Computed values

Task: estimate the r²SCANh result for PbLa3Mo6O24 (P1).
Answer: net magnetization 0.00 Bohr magnetons per atom

Q: What does r²SCAN+rVV10 give for Ba3MgCdAs2Se2 (R3m)?
A: The net magnetization is 0.00 Bohr magnetons per atom.

Task: estimate the r²SCAN+U result for K3NaFeWO8 (P3m1).
Answer: net magnetization 0.00 Bohr magnetons per atom

Task: estimate the r2SCAN result for Fe₇InS₃₂Sc₁₅Sr (No. 8).
Answer: net magnetization 0.07 Bohr magnetons per atom

Q: What does r²SCAN+U give for double perovskite CrMn₂O₆Sb?
A: The net magnetization is 0.00 Bohr magnetons per atom.

Task: estimate the r²SCAN+rVV10 result for Al₅As₃S₃ (No. 33).
Answer: net magnetization 0.00 Bohr magnetons per atom

Task: estimate the r2SCAN result for Ag₁₇Ca₂ (No. 166).
Answer: net magnetization 0.00 Bohr magnetons per atom

Q: What does optB86b-vdW give for Nb2MoSiTe6 (Pnma)?
A: The net magnetization is 0.00 Bohr magnetons per atom.